DFT results

1. fluorinated (111)-oriented slab of bixbyite Y₂O₃ with 3.1 × 10¹⁴ fluorine atoms per cm², reaction Y* + 3 F* + 3 Hhfac(g) → Y vacancy + Y(hfac)3(g) + 3 HF(g) at a top Y atom (originally bonded to 3 O and 3 F), 1.94 nm² cell: HSE06-D3(BJ)//r²SCAN+rVV10 (remark: r2SCAN+rVV10 missed its lab check on which materials etch) overall reaction energy per atom removed 6.67 eV
2. InF₃ (011̄2), reaction In* + 3 F* + 2 CO(g) → In vacancy + InF3(CO)2(g) at a top In atom (originally bonded to 6 F), 1.17 nm² cell: rev-vdW-DF2//r²SCAN+rVV10 (remark: not checked against measurements) overall reaction energy per atom removed 3.48 eV